DFT results

Within LAK on r²SCAN geometries, an O atom (bonded to 2 In and 2 Zn; 3.17 Å from the defect) at an O vacancy holding two H (charge 0; as two H on metals; the missing O was bonded to 1 In and 3 Zn; nearest metals Zn at 2.1 Å, Zn at 2.1 Å, Zn at 2.3 Å, In at 2.3 Å and Zn at 3.2 Å) in amorphous InZnO_x (In/Zn = 1/3) (remark: such values missed their lab check; a learned potential made the glass) is found to have a ¹⁷O quadrupole coupling C_Q (eQV_zz/h) of 1.66 MHz.
Within rev-vdW-DF2, ring-C6 adsorbed on Mo(110) (ring-C6: a ring of bare carbon atoms) is found to have a shortest C-Mo distance (adsorbate C, surface Mo) of 2.19 Å and a C–C bond length in the adsorbate of 1.46 Å.
Within one-shot HSE06 on r²SCAN+rVV10 orbitals and geometries, a substrate-free Hf$_{0.5}$Zr$_{0.5}$O$_2$ film 6 cation layers thick, cut parallel to the (001) plane of the monoclinic P21/c crystal (Hf/Zr in alternate layers, double-sided adsorption, 2 HCl per side, cell area 27 Å²) (remark: not checked against measurements) is found to have a γ$_{surf}$ (mean of both faces, relative to the crystal and free HCl at 0 K) of -0.1 J m⁻², an E$_{form}$ from bulk monoclinic P21/c and free molecular HCl at 0 K of -14.9 meV per cation, an E$_{rel}$ of the parent crystal (reference: bulk monoclinic P21/c) of 0.1 meV per cation and a mean HCl uptake energy per molecule, relative to the adsorbate-free film (negative if downhill) of -1.326 eV.
A Ga atom (bonded to 5 O; 4.00 Å from the defect) at interstitial H (charge +1; as a hydroxyl; nearest metals Zn at 2.5 Å, Ga at 2.6 Å, In at 2.6 Å, Zn at 2.9 Å and In at 3.1 Å) in a-InGaZnO$_4$ (cooling rate 270 K/ps) was studied in HSE06 on r²SCAN geometries (remark: such values missed their lab check; a learned potential made the glass; the sign means little, as η is near 1), where its ⁷¹Ga NMR quadrupolar coupling parameter C_Q equals -16.3 MHz.
gaseous Rh(C2H4)2⁺ (singlet, cation of: bis(ethylene)rhodium) was studied in ωB97X-D3(BJ) (remark: a ground state's spin is unsure), where its ZPVE equals 2.981 eV.
Al-doped polar orthorhombic ZrO$_2$ (Pca2₁) with Al on 6.25% of cation sites and charge-compensating vacancies on 1.56% of O sites (zero external stress, one special quasi-random Zr$_{30}$Al$_2$O$_{63}$ cell, domain-wall-free switching with interchange of the spacer and polar layers) was studied in r2SCAN (remark: the same calculation in r2SCAN+rVV10 missed its lab check; real films switch at far lower fields), where its E$_c$,int from the path's maximum slope, forward direction equals 4.6 MV/cm and its intrinsic coercive field for backward switching, from the steepest slope of the energy path equals 2.0 MV/cm.
w-AlN:Y with Y at 8.33% of cation sites ((0001) film, -3% biaxial strain, one Al$_{44}$Y$_4$N$_{48}$ SQS) was studied in PBEsol (remark: not checked against measurements), where its low-frequency dielectric constant for E ⊥ c, clamped cell equals 8.67 and its static relative permittivity ε$_r$ along c at constant strain equals 10.22.
the reaction Ru(PhEt)(chd)* → Ru(chd)* + PhEt* on Ru(10-15) (PhEt: ethylbenzene, chd: 1,3-cyclohexadiene) was studied in r²SCAN+rVV10//rev-vdW-DF2 (remark: this method puts whole depositions too far uphill; a bond is so stretched that an adsorbate may be little more than its pieces), where its Δ$_r$E for separately adsorbed species equals -0.73 eV.